Calculated properties

| formula | system | theory | remark | layer-resolved defect-induced band shift vs. EF (cation layer 1) [eV] | layer-resolved defect-induced band shift vs. EF (cation layer 2) [eV] | layer-resolved defect-induced band shift vs. EF (cation layer 3) [eV] | layer-resolved defect-induced band shift vs. EF (cation layer 4) [eV] | layer-resolved defect-induced band shift vs. EF (cation layer 5) [eV] | layer-resolved defect-induced band shift vs. EF (cation layer 6) [eV] |
|---|---|---|---|---|---|---|---|---|---|
| wurtzite-phase AlN(0001) layer between two tungsten (110) contacts held at the same potential | 8 cation planes thick, bcc W strained to fit the film, abrupt single-domain model, polarized from bottom to top, with one N vacancy in the layer of cation plane 6 from the bottom, one per 42 Å², neutral cell, planes counted from the interface that the polarization points away from | r2SCAN+rVV10 | not checked against measurements | -0.10 | -0.46 | -0.82 | -1.20 | -1.56 | -1.80 |
| a shorted capacitor of polar (Pca21) Hf0.5Zr0.5O2 (111) between Pt(111) electrodes | 6 cation planes thick, ordered alloy, fcc Pt strained to fit the film, abrupt single-domain model, polarization counted from cubic fluorite, polarized from bottom to top, with one O vacancy just under cation plane 6 from the bottom (by its place in the cubic fluorite), on a site that is threefold in the bulk, one per 45 Å², neutral cell, planes counted from the interface that the polarization points away from | r2SCAN+rVV10 | not checked against measurements; an electrode reconstructed; the vacancy moved to another sort of site, and these values are for that one | -0.04 | -0.06 | -0.09 | -0.10 | -0.13 | -0.07 |
| short-circuited RhAl(110)/wurtzite AlN(0001)/RhAl(110) capacitor | 8 cation planes thick, CsCl-type RhAl strained to fit the film, abrupt single-domain model, polarized from bottom to top, with one N vacancy in the outermost layer at the top interface, one per 83 Å², neutral cell, planes counted from the interface that the polarization points away from | r2SCAN+rVV10 | not checked against measurements; the electrode is strained by up to 6.4% | 0.00 | -0.02 | -0.04 | -0.06 | -0.08 | -0.10 |
| a shorted capacitor of polar (Pca21) Hf0.5Zr0.5O2 (001) between IrAl(110) electrodes | 8 cation planes thick, ordered alloy, CsCl-type IrAl strained to fit the film, abrupt single-domain model, polarization counted from cubic fluorite, polarized from bottom to top, with one O moved from the film's outermost layer into the electrode at the top interface, one per 79 Å², neutral cell, planes counted from the interface that the polarization points away from | r2SCAN+rVV10 | not checked against measurements; an electrode reconstructed; the defect may be spread over several sites | -0.02 | -0.05 | -0.08 | -0.11 | -0.14 | -0.18 |
| short-circuited NbN(111)/Pca2_1-Hf0.5Zr0.5O2(001)/NbN(111) heterostructure with each electrode terminated by its Nb plane | 8 cation planes thick, ordered alloy, rock-salt NbN strained to fit the film, abrupt single-domain model, polarization counted from cubic fluorite, polarized from bottom to top, with one O moved from the film's outermost layer into the electrode at the bottom interface, one per 79 Å², neutral cell, planes counted from the interface that the polarization points away from | r2SCAN+rVV10 | not checked against measurements; an electrode reconstructed; the defect may be spread over several sites | -0.05 | -0.05 | -0.06 | -0.05 | -0.03 | -0.02 |
| short-circuited TiN(111)/Pca2_1-Hf0.5Zr0.5O2(001)/TiN(111) heterostructure with each electrode terminated by its Ti plane | 8 cation planes thick, ordered alloy, rock-salt TiN strained to fit the film, abrupt single-domain model, polarization counted from cubic fluorite, polarized from bottom to top, with one O vacancy in the outermost layer at the top interface, one per 79 Å², neutral cell, planes counted from the interface that the polarization points away from | r2SCAN+rVV10 | not checked against measurements; the film became distorted at an interface | 0.01 | 0.05 | 0.08 | 0.11 | 0.14 | 0.16 |